DFT results

| Compound | System | Functional | Y-O Wiberg bond order (bond to the leaving group) | Intrinsic atomic orbital charge on the central Y [e] | Intrinsic atomic orbital charge on the leaving O [e] | Y-F Wiberg bond order (new bond) |
|---|---|---|---|---|---|---|
| the intermediate in the aqueous cleavage of the Y-O bond of Y(OH)2(H2O)-OY(OH)2(H2O) (a cluster model of Y2O3) by HF with H3O⁺ | 3 further explicit waters, etchant at 1 mol/L, its parts already together, a path on which the metal first binds the new group; at this point: with the bond whole and a new group other than water on the metal | ωB97M-V/SMD//B3LYP-D4 | 0.44 | 1.50 | -0.84 | 0.61 |